## wurtzite zinc oxide (space group P63mc), carbon on the oxygen site, charge -1, spin 1/2, about C1 symmetry, nucleus: Zn with 1 C at 1.96 Å and 3 O at 1.98 to 2.03 Å, 1.96 Å from the atom with the most spin
r2SCAN on HSE06 geometries results
remark: the isotropic part lacks core polarization
isotropic hyperfine coupling constant of ⁶⁷Zn: 71.0 MHz
⁶⁷Zn anisotropic hyperfine constant b (A∥ = a + 2b): 8.00 MHz